r2SCAN+rVV10 predicts that cubic AgSbO<sub>3</sub> [Fd-3m] has a formation energy from the elements of -1.20 eV per atom.
r2SCAN+U predicts that SrMn2O5 [Cmmm] has a formation energy from the elements of -2.14 eV per atom.
r²SCAN predicts that tetragonal KMn<sub>2</sub>SbTe [I4mm] has a calculated E<sub>g</sub> of 0.83 eV.
an optimally tuned hybrid (PBE-based) predicts that monoclinic BaSi<sub>3</sub>P<sub>2</sub>Se<sub>4</sub> [C2] has a SR exact-exchange weight from optimal tuning of 34.4 % and a ⟨r²⟩ − ⟨r⟩² of the Wannier function used for tuning of 2.65 Å².
GGA-PBE gives TlTaF6 [R-3m] a net spin moment of 0.00 μ_B/atom.
GGA-PBE gives K3Zn2F7 [I4/mmm] a net spin moment of 0.00 μ_B/atom.
r²SCAN gives orthorhombic NpOsB<sub>4</sub> [Pbam] (remark: the magnetic order is undecided) a site magnetic moment (max.) of 3.00 μ_B, a saturation magnetisation μ_0M_s of 0.00 T, a magnitude of the spin polarization at the Fermi level of 0.0 % and a lowest energy among non-FM spin configurations, referenced to FM of -5 meV per magnetic atom.
r²SCAN predicts that cubic LuTl [Pm-3m] has a net spin moment of 0.00 μ_B/atom.
r²SCAN predicts that monoclinic Sr(OH)Br [C2/m] has an atomic volume of 20.8 Å³ per atom.
r2SCAN+U gives hexagonal Ra<sub>2</sub>FeRuO<sub>6</sub> [P6<sub>3</sub>mc] a volumetric mass density of 8.18 g/cm3 and an E<sub>hull</sub> (compound itself excluded from the hull) of -54 meV atom⁻¹.
r²SCAN predicts that orthorhombic Hf(SeO<sub>3</sub>)<sub>2</sub> [Pnnm] has a volumetric mass density of 4.56 g/cm3, an E<sub>hull</sub> (compound itself excluded from the hull) of 18 meV atom⁻¹ and an energy of cohesion of 4.96 eV per atom.
r²SCAN predicts that tetragonal ScBeP [I4<sub>1</sub>md] has a formation energy from the elements of -1.06 eV per atom.